Computed values

At the r²SCAN level, AgRuNi2C (space group P4/mmm) shows an elastic constant C33 of 497.2 GPa, an elastic constant C44 of 66.03 GPa, a Poisson's ratio (Hill average) of 0.329, a longitudinal speed of sound in a polycrystal of 5.931 km/s, a transverse speed of sound in a polycrystal of 2.991 km/s and an elastic Debye temperature of 438.8 K.
According to r²SCAN, Ni2Ru (space group P2/m) has a magnetic moment of 0.42 μB per atom.